Computed values

Within vdW-DF-C09, MnNi5 (Cmmm) is found to have a N(E) within ~0.2 eV of E_F of 1.213 states/eV per atom, a spin polarization P close to the Fermi level of -27.88 % and a largest local magnetic moment (spin contribution) of 3.032 μB.
Nb2CrMn (Fm-3m) (+2% uniaxial strain along [001], other dimensions held) was studied in HSE06, where its N(E) within ~0.2 eV of E_F equals 0.709 states/eV per atom, its Fermi velocity averaged over the Fermi surface equals 4.764 10⁵ m/s, its E_strained − E_unstrained equals 7.303 meV atom⁻¹ and its uniaxial stress σ (positive in tension) equals 8.224 GPa.